Computed values

| Compound | System | Theory | Result |
|---|---|---|---|
| alpha-aluminum(III) oxide | point defect Cr_Al, charge state -2, total spin 5/2, approximate point group C3 | r2SCAN on HSE06 geometries | net spin on all the Al atoms 0.09 electrons; net spin on all the Cr atoms 4.33 electrons; net spin on all the O atoms 0.58 electrons |
| AlN (aluminium nitride) | (B_Al + C_N) complex, charge state 0, total spin 1/2, approximate point group C1 | PBEsol on HSE06 geometries | net spin on all the Al atoms 0.15 electrons; net spin on all the B atoms 0.00 electrons; net spin on all the C atoms 0.55 electrons; net spin on all the N atoms 0.31 electrons |